First-principles data

formula  symmetry  functional  theoretical min. direct gap [eV]
trigonal ZrSiO$_4$  P-3m1, trigonal  DFT-HSE06  5.342